DFT results

N on O's site in amorphous InGaZnO4, at an O site originally bonded to In at 2.05 Å, In at 2.06 Å, In at 2.12 Å, Fermi level at the conduction band minimum, against ½N2 and ½O2
functional: r2SCAN
remark: a learned potential made the glass; not checked against measurements, and a related check on crystals missed; one site in one model
energy of formation for charge state -1: 4.27 eV

MoHO2Br/Mo(110) adsorption system
functional: r²SCAN+rVV10//rev-vdW-DF2
remark: the same calculation in rev-vdW-DF2 missed its lab check; some starts fell apart, so it may be short-lived
formation energy referenced to solid Mo and gas-phase HBr, H2O and H2: -4.83 eV

Si-precovered Ru(0001) slab (15.7 Si atoms/nm²) with adsorbed Ru(acac)2, 1.59 nm² cell, acac: acetylacetonate
functional: optB88-vdW//rev-vdW-DF2
remark: the same calculation in rev-vdW-DF2 missed its lab check on clean surfaces; the search may have missed a lower arrangement of the layer
formation energy referenced to solid Ru and gas-phase CH4, H2O and H2: 7.88 eV

flake-C13 adsorbed on Rh(111), flake-C13: three fused rings of six bare carbon atoms, around one that they share
functional: r²SCAN+rVV10//rev-vdW-DF2
remark: the same calculation in rev-vdW-DF2 missed its lab check; the slab's lower magnetic state isn't used
formation energy referenced to gas-phase CH4 and H2: 22.83 eV

Ir(CF3C(O)CC(CF3)O)(CO)2 on Ir(111)
functional: r²SCAN+rVV10//rev-vdW-DF2
remark: the same calculation in rev-vdW-DF2 missed its lab check
energy of formation from Ir(s), CH4(g), H2O(g), HF(g) and H2(g): 12.36 eV